Simulation summary

Formula	Space group	Case	Method	Remark	Result
BaCuZn$_{2}$ (11$\bar{2}$0)	R$\bar{3}$m	slab thickness = 4.3 Å	PET-OMAD-S (machine-learned potential)	-	γ$_{surf}$ 0.77 J m-2
CaAlGaB$_{2}$O$_{7}$	R3c	-	PBEsol	-	volume 13.4 Å³ per atom
Ni$_{2}$Cu$_{3}$Al$_{3}$ (10$\bar{1}$0)	P$\bar{6}$2m	slab thickness = 16.8 Å	r2SCAN	-	calculated E$_{gap}$ 0.00 eV
Ba$_{2}$CuAuO$_{4}$	P4/mmm	-	PBEsol+DMFT	-	quasiparticle mass renormalization 1.001
Sr3Al2Ge2	-	(010) film, about 7 Å thick, with Sn for the outermost Al	HSE06	doubtful: this k-mesh is coarse for a metal	workfunction 3.39 eV
Ca$_{2}$Al$_{3}$GaB$_{4}$O$_{14}$	R3	-	WC	doubtful: it includes the strain energy of another functional's geometry	ΔH$_{mix}$ relative to CaAl$_{2}$B$_{2}$O$_{7}$ (R$\bar{3}$c) and CaGa$_{2}$B$_{2}$O$_{7}$ (R$\bar{3}$c) -0.289 meV atom⁻¹
BaMg$_{6}$Ag$_{2}$	P4/mmm	neutral Mg antisite on the Ag site, 36-atom supercell	mBEEF	-	mean density of states in a window of roughly ±0.4 eV centred on E$_{F}$ 0.486 states/eV per atom
KAs$_{2}$ (110)	C2/m	slab thickness = 13.7 Å	HISS	-	electron affinity χ 3.15 eV